Calculated properties

compound  space group  case  theory  remark  result
In$_{4}$GaSb$_{2}$As$_{3}$  #8  (100) plane strained biaxially by +1%  MACE-MPA-0 (machine-learned potential)  -  total energy per atom referenced to zero strain 1.660 meV per atom; average of the two in-plane principal stresses (tension taken as positive) 0.855 GPa
Ag$_{5}$F$_{4}$I  #87  +2.25% equibiaxial strain in (001), other strain components zero  PBEsol  -  total energy per atom referenced to zero strain 7.422 meV per atom; average of the two in-plane principal stresses (tension taken as positive) 3.121 GPa
SrPb5Te6  C2/m  +3% biaxial strain in the (001) plane, other dimensions held  MACE-MPA-0 (machine-learned potential)  -  total energy per atom referenced to zero strain 15.20 meV per atom; average of the two in-plane principal stresses (tension taken as positive) 2.025 GPa
Ta$_{3}$W$_{13}$  #38  +1% strain applied along the [010] axis  PET-MAD-S 1.6 (machine-learned potential)  -  total energy per atom referenced to zero strain 1.510 meV per atom; applied uniaxial stress (σ > 0 for tension) 2.900 GPa
Pb$_{6}$CdS$_{7}$  #139  (001) plane strained biaxially by +0.5%  PBEsol  -  total energy per atom referenced to zero strain 0.494 meV per atom; average of the two in-plane principal stresses (tension taken as positive) 0.724 GPa
InAl$_{3}$Sb$_{3}$As  #156  (11-20) plane strained biaxially by +1%  MS-B86bl  -  total energy per atom referenced to zero strain 1.791 meV per atom; average of the two in-plane principal stresses (tension taken as positive) 1.022 GPa
SnGe$_{3}$O$_{8}$  #12  -2% strain applied along the [100] axis  PET-OMAD-S+D3(BJ) (machine-learned potential)  -  total energy per atom referenced to zero strain 2.305 meV per atom; applied uniaxial stress (σ > 0 for tension) -3.618 GPa
Pb$_{2}$Sn$_{2}$S$_{3}$Te  #25  -2.4% strain applied along the [100] axis  BEEF-vdW  -  total energy per atom referenced to zero strain 2.717 meV per atom; applied uniaxial stress (σ > 0 for tension) -1.190 GPa
MnCo$_{3}$Ga$_{2}$  #164  under uniaxial strain of +2.4% in the [1-100] direction, other dimensions fixed  MACE-MPA-0 (machine-learned potential)  -  total energy per atom referenced to zero strain 6.417 meV per atom; applied uniaxial stress (σ > 0 for tension) 6.894 GPa
Si5S6  C2/m  -1.6% uniaxial strain along [100]  PET-OMAD-S (machine-learned potential)  -  total energy per atom referenced to zero strain 1.068 meV per atom; applied uniaxial stress (σ > 0 for tension) -1.253 GPa
Ni$_{7}$AlGe$_{2}$  #139  (001) plane strained biaxially by -0.75%  MACE-MPA-0 (machine-learned potential)  -  total energy per atom referenced to zero strain 0.449 meV per atom; average of the two in-plane principal stresses (tension taken as positive) -0.763 GPa
CrPt$_{4}$Ni$_{3}$  #139  -3.6% strain applied along the [001] axis  PET-OMat-S (machine-learned potential)  -  total energy per atom referenced to zero strain 8.128 meV per atom; applied uniaxial stress (σ > 0 for tension) -5.034 GPa
Hg$_{5}$S$_{2}$Te$_{3}$  #119  shear strain of +1.12% between the [001] and [110] directions  PBEsol  -  total energy per atom referenced to zero strain 0.187 meV per atom; shear stress σ$_{s}$ 0.175 GPa
WMoRu5Ag  Amm2  +2.4% biaxial strain in the (001) plane, other dimensions held  r2SCAN  -  total energy per atom referenced to zero strain 32.41 meV per atom; average of the two in-plane principal stresses (tension taken as positive) 14.47 GPa
PdInF$_{6}$  #2  -2.4% strain applied along the [100] axis  r2SCAN  -  total energy per atom referenced to zero strain 1.180 meV per atom; applied uniaxial stress (σ > 0 for tension) -0.675 GPa
MgScAl$_{6}$  #123  (001) plane strained biaxially by +1%  r2SCAN  doubtful  total energy per atom referenced to zero strain 2.186 meV per atom